First-principles data

amorphous InGaZnO4, In atom (bonded to 5 O; 3.16 Å from the defect) at an O vacancy (charge +2; the missing O was bonded to 3 In; nearest metals In at 2.1 Å, In at 2.2 Å, In at 2.2 Å, Zn at 3.0 Å and In at 3.2 Å); HSE06 on r2SCAN geometries (remark: such values missed their lab check, which had only other elements; a learned potential made the glass); ¹¹⁵In quadrupolar coupling constant C_Q: 202 MHz